Calculated properties

Formula  Space group  Case  Functional  Result
CaCoNiGe2  I-4m2  (100) surface, 7.9 Å film  HSE06  magnetization M 0.24 Bohr magnetons per atom
NiTe  R3m  -  HSE06  theoretical energy band gap 0.00 eV
Mg₆InBi₅(010)  P1̄  6.5 Å thick film  PBEsol  specific surface energy 0.52 J m-2
ordered La₂Hf₀.₅Zr₀.₅O₅  Amm2  neutral O vacancy (next to 1 Hf), periodic cell with 48 atoms  HSE06  theoretical largest E_g near the Fermi energy 3.810 eV; theoretical E_LUMO − E_HOMO 1.399 eV
Ti₂GaC MAX phase  P6₃/mmc  Ga-site Pt, 1 in every 8 substituted  LDA  DOS within ~0.4 eV of E_F 0.504 states/eV per atom
Ba3Pt7B2  C2/m  -  r2SCAN  DOS within ~0.4 eV of E_F 0.265 states/eV per atom
Hf3Zr4TiN8  R-3m  C substituting for N (next to 3 Hf and 3 Zr), 1 in 16  r2SCAN  unit-cell edge length a 6.407 Å; c-axis lattice parameter 15.74 Å; average distance from the dopant site to its 6 nearest neighbors 2.255 Å; change in average atomic volume 0.550 %
BaSi₂  P6/mmm  -  HSE06  DOS within ~0.4 eV of E_F 0.463 states/eV per atom